DFT results

amorphous In-Ga mixed oxide with a molar In-to-Ga ratio of 1:1, O atom (bonded to 3 In; 3.49 Å from the defect) at an O vacancy with one H 3.7 Å away (charge -1; as H on metal; the missing O was bonded to 1 In and 2 Ga; the metals nearest to the vacant site are In at 1.5 Å, In at 2.0 Å, In at 2.4 Å, In at 3.3 Å and Ga at 3.3 Å) | LAK on r²SCAN geometries (remark: such values missed their lab check; a learned potential made the glass; it may ionize in a larger cell; metals trap two of the electrons, and in HSE06 such forms are almost never as stable as charge +1) | ¹⁷O QCC (C_Q) 5.17 MHz
amorphous In-Ga-Zn-O (In:Ga:Zn = 3:1:1), O atom (bonded to 3 In; 2.87 Å from the defect) at interstitial H (charge +1; as a hydroxyl; nearest metals In at 2.4 Å, Zn at 2.5 Å, Zn at 2.6 Å, In at 2.6 Å and In at 2.6 Å) | LAK on r²SCAN geometries (remark: such values missed their lab check; a learned potential made the glass) | ¹⁷O QCC (C_Q) 4.51 MHz